Q: What does r²SCAN give for CoTi2Si2 (space group C2/m)?
A: The calculated electronic band gap is 0.00 eV.

Task: estimate the GGA-PBEsol result for RhAg3Cu4 (space group P2/m) (+2.4% biaxial strain in the (001) plane).
Answer: cell volume per atom 14.1 Å^3/atom

Task: estimate the r²SCAN result for LN-type zinc tin trioxide ((11$\bar{2}$0) biaxial strain, ε = +0.75%).
Answer: orientationally averaged effective hole mass (harmonic average) 2.266 m_e, energy difference ΔE with respect to the unstrained lattice 1.075 meV per atom and ⟨σ$_∥$⟩ (tension positive) 2.249 GPa

Q: What does r²SCAN+rVV10 give for NiAg8In5 (space group Amm2)?
A: The DOS near E$_F$ (about ±0.4 eV) is 0.329 states/eV per atom.